First-principles data

With scalar-relativistic Hartree-Fock, we obtain for an isolated neutral Ge–Zr atom pair (ΔE = E_pair − ΣE_atom, lowest electronic state identified) (remark: not checked against measurements) an interaction energy at a separation of 2.2 Å of 0.158 eV.
Calculations on an isolated neutral Li–Os atom pair (ΔE = E_pair − ΣE_atom, lowest electronic state identified) with scalar-relativistic CCSD(T) (remark: not checked against measurements) yield an interaction energy at a separation of 0.4 Å of 709.2 eV, an interaction energy at a separation of 0.45 Å of 507.3 eV, an interaction energy at a separation of 0.5 Å of 369.6 eV and an interaction energy at a separation of 0.6 Å of 206.3 eV.
With scalar-relativistic PBE0, we obtain for an isolated neutral Tc–Pd atom pair (ΔE = E_pair − ΣE_atom, lowest electronic state identified) (remark: not checked against measurements) an interaction energy at a separation of 2.2 Å of -2.086 eV.
With scalar-relativistic ωB97M-V, we obtain for an isolated neutral K–Ti atom pair (ΔE = E_pair − ΣE_atom, lowest electronic state identified) (remark: not checked against measurements) an interaction energy at a separation of 1.8 Å of 4.280 eV, an interaction energy at a separation of 2 Å of 2.126 eV, an interaction energy at a separation of 2.2 Å of 1.084 eV, an interaction energy at a separation of 2.4 Å of 0.490 eV, an interaction energy at a separation of 2.6 Å of 0.106 eV and an interaction energy at a separation of 2.8 Å of -0.137 eV.
With scalar-relativistic ωB97M-V, we obtain for an isolated neutral P–I atom pair (ΔE = E_pair − ΣE_atom, lowest electronic state identified) (remark: not checked against measurements) an interaction energy at a separation of 1.2 Å of 68.22 eV, an interaction energy at a separation of 1.3 Å of 46.18 eV, an interaction energy at a separation of 1.4 Å of 30.41 eV, an interaction energy at a separation of 1.5 Å of 19.30 eV, an interaction energy at a separation of 1.6 Å of 11.60 eV and an interaction energy at a separation of 1.8 Å of 2.884 eV.
With scalar-relativistic LDA, we obtain for an isolated neutral O–Os atom pair (ΔE = E_pair − ΣE_atom, lowest electronic state identified) (remark: not checked against measurements; lacks spin-orbit coupling, which matters here) an interaction energy at a separation of 1.4 Å of -5.603 eV and an interaction energy at a separation of 1.5 Å of -7.236 eV.
With scalar-relativistic CCSD(T), we obtain for an isolated neutral Ne–P atom pair (ΔE = E_pair − ΣE_atom, lowest electronic state identified) (remark: not checked against measurements) an interaction energy at a separation of 0.8 Å of 87.09 eV, an interaction energy at a separation of 0.9 Å of 52.04 eV, an interaction energy at a separation of 1 Å of 32.19 eV, an interaction energy at a separation of 1.1 Å of 20.68 eV, an interaction energy at a separation of 1.2 Å of 13.83 eV and an interaction energy at a separation of 1.3 Å of 9.653 eV.
With scalar-relativistic Hartree-Fock, we obtain for an isolated neutral C–Mo atom pair (ΔE = E_pair − ΣE_atom, lowest electronic state identified) (remark: not checked against measurements) an interaction energy at a separation of 1.5 Å of 0.716 eV.
Calculations on an isolated neutral Cl–Sb atom pair (ΔE = E_pair − ΣE_atom, lowest electronic state identified) with scalar-relativistic Hartree-Fock (remark: not checked against measurements) yield an interaction energy at a separation of 2 Å of -0.276 eV and an interaction energy at a separation of 2.2 Å of -1.561 eV.
Calculations on an isolated neutral Fe–In atom pair (ΔE = E_pair − ΣE_atom, lowest electronic state identified) with scalar-relativistic PBE0 (remark: not checked against measurements) yield an interaction energy at a separation of 0.3 Å of 8105.9 eV, an interaction energy at a separation of 0.35 Å of 5459.3 eV, an interaction energy at a separation of 0.4 Å of 3806.7 eV, an interaction energy at a separation of 0.45 Å of 2746.5 eV, an interaction energy at a separation of 0.5 Å of 2010.7 eV and an interaction energy at a separation of 0.6 Å of 1065.5 eV.
Calculations on an isolated neutral Mn–Sn atom pair (ΔE = E_pair − ΣE_atom, lowest electronic state identified) with scalar-relativistic CCSD(T) (remark: not checked against measurements) yield an interaction energy at a separation of 0.8 Å of 377.9 eV, an interaction energy at a separation of 1 Å of 162.3 eV, an interaction energy at a separation of 1.1 Å of 107.7 eV, an interaction energy at a separation of 1.3 Å of 46.97 eV, an interaction energy at a separation of 1.4 Å of 31.17 eV and an interaction energy at a separation of 1.5 Å of 20.45 eV.
Calculations on an isolated neutral Al–Ti atom pair (ΔE = E_pair − ΣE_atom, lowest electronic state identified) with scalar-relativistic r²SCAN (remark: not checked against measurements; r2SCAN's free Ti atom has a configuration that isn't the lowest in CCSD(T)) yield an interaction energy at a separation of 1.4 Å of 12.48 eV, an interaction energy at a separation of 1.5 Å of 8.342 eV, an interaction energy at a separation of 1.6 Å of 5.511 eV, an interaction energy at a separation of 1.8 Å of 1.966 eV, an interaction energy at a separation of 2 Å of -0.193 eV and an interaction energy at a separation of 2.2 Å of -1.255 eV.
With scalar-relativistic Hartree-Fock, we obtain for an isolated neutral Ca–Xe atom pair (ΔE = E_pair − ΣE_atom, lowest electronic state identified) (remark: not checked against measurements) an interaction energy at a separation of 2 Å of 9.583 eV, an interaction energy at a separation of 2.2 Å of 5.437 eV, an interaction energy at a separation of 2.4 Å of 3.171 eV, an interaction energy at a separation of 2.6 Å of 1.938 eV, an interaction energy at a separation of 2.8 Å of 1.257 eV and an interaction energy at a separation of 3 Å of 0.864 eV.
Calculations on an isolated neutral Ru–Pt atom pair (ΔE = E_pair − ΣE_atom, lowest electronic state identified) with scalar-relativistic MP2 (remark: not checked against measurements; lacks spin-orbit coupling, which matters here) yield an interaction energy at a separation of 2 Å of -2.598 eV.
With scalar-relativistic MP2, we obtain for an isolated neutral Ni–Cd atom pair (ΔE = E_pair − ΣE_atom, lowest electronic state identified) (remark: not checked against measurements; less sure, as one determinant describes the pair poorly) an interaction energy at a separation of 1.4 Å of 25.08 eV and an interaction energy at a separation of 1.5 Å of 16.05 eV.
With scalar-relativistic PBE0, we obtain for an isolated neutral B–Ga atom pair (ΔE = E_pair − ΣE_atom, lowest electronic state identified) (remark: not checked against measurements) an interaction energy at a separation of 0.35 Å of 885.4 eV, an interaction energy at a separation of 0.4 Å of 641.6 eV, an interaction energy at a separation of 0.45 Å of 469.8 eV, an interaction energy at a separation of 0.5 Å of 344.4 eV, an interaction energy at a separation of 0.6 Å of 188.5 eV and an interaction energy at a separation of 0.7 Å of 109.5 eV.
With scalar-relativistic r²SCAN, we obtain for an isolated neutral Mo–Sn atom pair (ΔE = E_pair − ΣE_atom, lowest electronic state identified) (remark: not checked against measurements) an interaction energy at a separation of 0.35 Å of 8309.0 eV, an interaction energy at a separation of 0.4 Å of 5697.1 eV, an interaction energy at a separation of 0.45 Å of 4074.4 eV, an interaction energy at a separation of 0.5 Å of 3020.3 eV, an interaction energy at a separation of 0.6 Å of 1737.5 eV and an interaction energy at a separation of 0.7 Å of 1011.8 eV.
With scalar-relativistic Hartree-Fock, we obtain for an isolated neutral Ar–Ru atom pair (ΔE = E_pair − ΣE_atom, lowest electronic state identified) (remark: not checked against measurements) an interaction energy at a separation of 0.6 Å of 827.9 eV, an interaction energy at a separation of 0.7 Å of 505.0 eV, an interaction energy at a separation of 0.8 Å of 308.5 eV, an interaction energy at a separation of 0.9 Å of 188.3 eV, an interaction energy at a separation of 1 Å of 119.2 eV and an interaction energy at a separation of 1.1 Å of 78.51 eV.
Calculations on an isolated neutral Ar–Lu atom pair (ΔE = E_pair − ΣE_atom, lowest electronic state identified) with scalar-relativistic LDA (remark: not checked against measurements) yield an interaction energy at a separation of 0.3 Å of 7433.7 eV, an interaction energy at a separation of 0.35 Å of 4955.3 eV, an interaction energy at a separation of 0.4 Å of 3423.8 eV, an interaction energy at a separation of 0.45 Å of 2405.7 eV, an interaction energy at a separation of 0.5 Å of 1715.8 eV and an interaction energy at a separation of 0.6 Å of 931.9 eV.
Calculations on an isolated neutral Co–Hg atom pair (ΔE = E_pair − ΣE_atom, lowest electronic state identified) with scalar-relativistic Hartree-Fock (remark: not checked against measurements) yield an interaction energy at a separation of 2.4 Å of 1.322 eV.
With scalar-relativistic PBE0, we obtain for an isolated neutral S–Pt atom pair (ΔE = E_pair − ΣE_atom, lowest electronic state identified) (remark: not checked against measurements) an interaction energy at a separation of 0.7 Å of 568.8 eV, an interaction energy at a separation of 0.8 Å of 345.5 eV and an interaction energy at a separation of 0.9 Å of 209.6 eV.
With scalar-relativistic PBE0, we obtain for an isolated neutral P–K atom pair (ΔE = E_pair − ΣE_atom, lowest electronic state identified) (remark: not checked against measurements) an interaction energy at a separation of 1 Å of 82.70 eV, an interaction energy at a separation of 1.1 Å of 53.20 eV, an interaction energy at a separation of 1.2 Å of 34.37 eV, an interaction energy at a separation of 1.3 Å of 22.46 eV, an interaction energy at a separation of 1.4 Å of 14.91 eV and an interaction energy at a separation of 1.5 Å of 10.08 eV.
With scalar-relativistic Hartree-Fock, we obtain for an isolated neutral S–Ru atom pair (ΔE = E_pair − ΣE_atom, lowest electronic state identified) (remark: not checked against measurements) an interaction energy at a separation of 1.2 Å of 41.55 eV, an interaction energy at a separation of 1.3 Å of 26.05 eV, an interaction energy at a separation of 1.4 Å of 16.06 eV, an interaction energy at a separation of 1.5 Å of 9.570 eV, an interaction energy at a separation of 1.6 Å of 5.310 eV and an interaction energy at a separation of 1.8 Å of 0.763 eV.
With scalar-relativistic LDA, we obtain for an isolated neutral He–Pd atom pair (ΔE = E_pair − ΣE_atom, lowest electronic state identified) (remark: not checked against measurements) an interaction energy at a separation of 0.3 Å of 809.8 eV, an interaction energy at a separation of 0.35 Å of 560.8 eV, an interaction energy at a separation of 0.4 Å of 393.8 eV, an interaction energy at a separation of 0.45 Å of 280.7 eV, an interaction energy at a separation of 0.5 Å of 203.2 eV and an interaction energy at a separation of 0.6 Å of 111.5 eV.